Computed values

Within HSE06, orthorhombic Sn2PbTeO4Br2 (No. 38) is found to have a hole effective mass mh* harmonically averaged over directions of 1.250 m0.

Within HSE06, monoclinic BeZnS2 (No. 8) is found to have a hole effective mass mh* harmonically averaged over directions of 0.470 m0.

Within r2SCAN, cubic LiTaCoGa (No. 216) is found to have a hole effective mass mh* harmonically averaged over directions of 0.492 m0.

triclinic LaIn2ScO6 (No. 1) was studied in PBEsol (remark: doubtful), where its hole effective mass mh* harmonically averaged over directions equals 3.510 m0.

rhombohedral NaLi2MoO3F3 (No. 146) was studied in r2SCAN (remark: doubtful), where its hole effective mass mh* harmonically averaged over directions equals 4.235 m0.

monoclinic CsMgTlTe2 (No. 12) was studied in AM05, where its hole effective mass mh* harmonically averaged over directions equals 3.182 m0.

Within PBEsol, orthorhombic Sc2BiSbO8 (No. 65) is found to have a hole effective mass mh* harmonically averaged over directions of 1.636 m0, a Hill shear modulus of 82.26 GPa, a Hill Young's modulus EH of 212.7 GPa, a Poisson's ratio (Voigt–Reuss–Hill average) of 0.293 and an aggregate compressional wave velocity VP of 6.758 km/s.

Within r2SCAN+SOC, monoclinic Pb4CdTe5 (No. 12) (remark: doubtful: the gap is so narrow that the bands may be inverted) is found to have a hole effective mass mh* harmonically averaged over directions of 0.076 m0.

Within PBEsol, Cs2GeCl5I (I4mm) is found to have a hole effective mass mh* harmonically averaged over directions of 0.959 m0, a Hill shear modulus of 6.51 GPa, a Hill Young's modulus EH of 16.50 GPa, an elastic modulus C11 of 22.59 GPa, an elastic modulus C12 of 6.52 GPa and an elastic modulus C13 of 8.77 GPa.

monoclinic Zr2NbVO8F2 (No. 8) was studied in r2SCAN (remark: doubtful), where its hole effective mass mh* harmonically averaged over directions equals 6.042 m0.

monoclinic ZrSn2PtSe8 (No. 5) was studied in r2SCAN+rVV10, where its hole effective mass mh* harmonically averaged over directions equals 0.442 m0.

Within r2SCAN, triclinic AgAu3Hg4Se4 (No. 2) (remark: doubtful: it relaxed to a cell whose proportions differ from the given one's by over 8%) is found to have a hole effective mass mh* harmonically averaged over directions of 0.375 m0.

Within r2SCAN+rVV10, a 2D form of rhombohedral HfS2 (No. 166) (2-layer) is found to have a hole effective mass mh* harmonically averaged over directions of 0.269 m0.

monoclinic Hf3S5Se (No. 8) was studied in r2SCAN+D3(BJ), where its hole effective mass mh* harmonically averaged over directions equals 0.473 m0.

Within r2SCAN, monoclinic CdNb2O6 (No. 12) is found to have a hole effective mass mh* harmonically averaged over directions of 1.213 m0, a Hill shear modulus of 49.31 GPa, a Hill Young's modulus EH of 129.5 GPa, a Poisson's ratio (Voigt–Reuss–Hill average) of 0.313, an aggregate compressional wave velocity VP of 5.780 km/s and a transverse sound velocity vt of the polycrystalline aggregate of 3.014 km/s.

Within optPBE-vdW, monoclinic Ag2Ga2SO3 (No. 5) is found to have a hole effective mass mh* harmonically averaged over directions of 2.149 m0.